First-principles data

crystal	functional	remark	longest aluminum-chlorine bond length in the adsorbate [Å]
Al(CH$_3$)Cl$_2$ on the Al/Rh-terminated (110) surface of RhAl	rev-vdW-DF2	some starts fell apart, so it may be short-lived	2.52